Crystal & System & Functional & Remark & Thermodynamic charge transition level ε(+1/0) referenced to the Si$_{0.5}$Ge$_{0.5}$ valence band maximum [eV] & Thermodynamic charge transition level ε(0/-1) referenced to the Si$_{0.5}$Ge$_{0.5}$ valence band maximum [eV] \\
\hline
interstitial H near the interface of SiO2 on relaxed Si0.5Ge0.5(001) & 0.3 Å into the Si0.5Ge0.5 from interface 1, bonded to 2 Si at charge +1, bonded to 1 Si at charge -1 & r2SCAN meta-GGA & one site in one model; a metastable level in HSE06; the same calculation in HSE06 missed its lab check & 0.53 & 0.14 \\